DFT results

Vacancy-mediated migration of Au in TiSi2 (titanium disilicide) [#70] (on Si's site, paired with a vacancy of Si, axes a < b < c) was studied in RPBE on r2SCAN geometries (remark: the same calculation in r2SCAN missed its lab check), where its activation energy of diffusion at a fixed vacancy concentration equals 0.40 eV.

an isolated B⁰–I⁰ atom pair (lowest electronic state found, spin-unrestricted) was studied in scalar-relativistic r2SCAN (remark: the basis may hold a barely bound electron too tightly), where its S² expectation value at an internuclear distance of 0.15 Å equals 2.00.